First-principles data

| crystal | space group | case | functional | surface energy [J/m²] |
|---|---|---|---|---|
| In4MgNi2 (11-20) surface | R-3m, rhombohedral | 10.7 Å slab | r2SCAN | 0.93 |